First-principles data

1. pseudomorphic AlAs on GaAs(001), mean line of the regular As atoms inside the GaAs in a stack: PBEsol ΔSCF on HSE06 geometries (remark: one small model of the interface) As 3d binding energy relative to gas-phase AsH3 (solid referenced to the GaAs valence band maximum, gas to the vacuum level) -7.93 eV
2. Si3H8(a) + Cl(a) → SiH3SiH2SiH2(a) + HCl(a) step at the silicon-terminated (011) plane of IrSi (indexed with b < a < c): harmonic transition-state theory on rev-vdW-DF2 (remark: this method missed its lab check on barriers; only an estimate, as no saddle converged; further bonds break past the saddle) lg(kf/s⁻¹) at 200 °C, site-normalised, unit coverages 9.0, lg(kf/s⁻¹) at 300 °C, site-normalised, unit coverages 9.5, lg(kf/s⁻¹) at 400 °C, site-normalised, unit coverages 9.8
3. TaN(001)/a-HfO2/TaN(001) MIM structure with 4.8 added oxygen atoms per nm², Ta atom (bonded to 2 O at 2.01 to 2.05 Å and 5 N at 2.22 to 2.26 Å; in the electrode's outer plane) in a stack: r2SCAN ΔSCF (remark: atoms' shifts narrowly missed their lab check; one small model of the interface; the stack has a lower, rebuilt form) Fermi-referenced Ta 4f binding energy of the solid minus the vacuum-referenced value for TaF5 gas -10.61 eV, Ta 4f chemical shift from the mean binding energy in the electrode interior 1.25 eV
4. dysprosium-doped wurtzite GaN (16.7% of cation sites), zero stress, one Ga40Dy8N48 SQS supercell, coherent switching path through the planar layered-hexagonal structure: HSE06 on r2SCAN+rVV10 geometries (remark: not checked against measurements) activation barrier for ferroelectric switching 369.8 meV per formula unit
5. reaction of Mo(CH2CHCH2)4(g) with 2 H2(g) to give Mo(s) and 6 C2H4(g): RPBE//rev-vdW-DF2 (remark: this method missed its lab check, putting depositions too far uphill) electronic contribution to the reaction energy -0.96 eV, ΔG_rxn (200 °C, each gas at 1 bar) -3.88 eV, ΔG_rxn (300 °C, each gas at 1 bar) -4.49 eV, ΔG_rxn (400 °C, each gas at 1 bar) -5.08 eV
6. gas-phase dissociative ionization e⁻ + RhCp(CO)(NCMe) → RhCp(NCMe) + CO⁺ + 2 e⁻, NCMe: acetonitrile: ωB97M-V//ωB97X-D3(BJ) (remark: not checked against measurements) thermodynamic energy threshold E_thr at 0 K 16.18 eV
7. cubic WAl12 (Im-3, #204), crystal structure from r2SCAN: r2SCAN meta-GGA ballistic-limit conductance per cross-sectional area, current crossing the (001) plane 0.322 ×10¹⁵ S/m², ballistic-limit conductance per cross-sectional area, current crossing the (110) plane 0.336 ×10¹⁵ S/m², ballistic-limit conductance per cross-sectional area, current crossing the (111) plane 0.331 ×10¹⁵ S/m²
8. low-cristobalite SiO2 (101) facet carrying trimethylsilyloxy groups at 2.4/nm² and OH at 2.4/nm², C atom (in C2H4O2; bonded to 2 O and C, and to C of the surface) of reacted acetic acid (turned into C3H7O2 (with CH3 from the slab, on Si)), surface coverage 0.61 nm⁻²: r2SCAN ΔSCF on r2SCAN+rVV10 geometries (remark: its lab check passed, but had no case like this; one of several forms of this termination; other products may be lower) EB(C 1s) (adsorbate-free surface E_vac = 0, calibrated to one experimental line) 293.07 eV